Calculated properties

Mn4PAs3 [Pm, No. 6], uniaxial [001] strain of +1.2%; GGA-PBEsol; V/N 13.1 A^3/atom
Ir3Si [I4/mcm, No. 140], (110) in-plane biaxial strain of -3%; PET-MAD-S 1.6 (machine-learned potential); V/N 13.2 A^3/atom